Calculated properties

Crystal  Case  Method  Remark  log10(r_net / s⁻¹) per site at 250 °C, competing reactions neglected  log10(r_net / s⁻¹) per site at 400 °C, competing reactions neglected  log10(r_net / s⁻¹) per site at 550 °C, competing reactions neglected
a-SiO2 slab with 4.1 surface OH per nm²  reaction O-[C3H9Si]* + MoOCl4 → O-MoCl4(O[C3H9Si])* at a full inhibitor layer of (dimethylamino)trimethylsilane (bound by SiMe3(NMe2) + H* → SiC3H9* + C2H7N; 2.8 per nm²), 1.45 nm² periodic slab, gas held at 10 Pa  transition-state theory on r²SCAN+rVV10  not checked against measurements; one patch of a glass that a learned potential made; the product can fall back, so it assumes a further step that takes 1 s; the slab has a lower form; with estimated vibrations  -14.7  -13.4  -13.5